DFT results

CH₃OH(ads) → CH₃O(ads) + H(ads) on acetylacetonate-covered Ru(0001) (2.5 ligands/nm²), 1.59 nm² cell, acac: acetylacetonate
functional: rev-vdW-DF2
remark: this method missed its lab check on clean surfaces' barriers; any barrier to entering the layer is left out
transition-state energy relative to the gas-phase reactant: -0.23 eV

Rh(acac)(CO)₂* → Rh(acac)(CO)* + CO* on Rh(211) with 7.9 O per nm² preadsorbed, 1.78 nm² cell, acac: acetylacetonate
functional: optB88-vdW//rev-vdW-DF2
remark: the same calculation in rev-vdW-DF2 missed its lab check on clean surfaces' barriers
transition-state energy relative to the gas-phase reactant: -0.79 eV